{"formula": "wurtzite GaN", "sg": "P6_3mc", "case": "substitutional phosphorus impurity at the nitrogen site (P_{N}), neutral", "xc": "r²SCAN", "on-site spring constant k_min of phosphorus in the most compliant direction [eV/Å²]": 21.8, "middle eigenvalue of the on-site force-constant matrix of P [eV/Å²]": 21.8, "maximum principal value of the onsite force-constant tensor Φii of the phosphorus atom [eV/Å²]": 22.2}
{"formula": "isolated neutral Rb–Tl atom pair", "case": "lowest electronic state found, head-on collision, by centre-of-mass energy", "xc": "scalar-relativistic ωB97M-V", "remark": "not checked against measurements", "distance of closest approach at 300 eV [Å]": 0.976, "distance of closest approach at 1000 eV [Å]": 0.724, "distance of closest approach at 3000 eV [Å]": 0.525}
{"formula": "amorphous SiO2 with 4.1 OH per nm²", "case": "etch step (*O)3Si(OH) + HCOOH(g) → (*O)2Si(OCHO)(OH) + *OH (HCOOH breaking the Si-O back bond), at the Si that starts bonded to O at 1.59, O at 1.62, O at 1.64 and O at 1.65 Å, whose 1.62 Å bond breaks, 1.45 nm² cell", "xc": "r2SCAN+rVV10", "remark": "not checked against measurements; one patch of a glass that a learned potential made; one site of one small amorphous model; the surface is metastable, as it has a lower form", "adsorption energy E_ads before reaction (negative = exothermic) [eV]": -0.93, "reaction energy ΔEr (product relative to isolated reactants) [eV]": 0.35, "ΔEr for the best of the sites examined (separated reactants to product) [eV]": -1.06}
{"formula": "gas-phase ion-pair formation e⁻ + SiMe2(OMe) → SiMe2⁺ + OCH3⁻ + e⁻", "xc": "CCSD(T)//ωB97X-D3(BJ)", "remark": "not checked against measurements", "reaction threshold energy from thermochemistry at 0 K [eV]": 10.08}